According to r²SCAN on HSE06 geometries, the Ge$_{\mathrm{In}}$-Zn$_{\mathrm{In}}$ associate in cubic indium oxide (charge +1, spin 1/2, on the In site with 6 O at a mean 2.18 Å and the In site with 6 O at a mean 2.19 Å, about C1 symmetry, nucleus: In with 6 O at 2.16 to 2.26 Å, 2.26 Å from the atom with the most spin) (remark: a lower, rearranged state exists) has a quadrupolar coupling constant C$_{Q}$ of ¹¹⁵In of 148 MHz and a N↑ − N↓ in the atom's Voronoi cell of -0.004 electrons.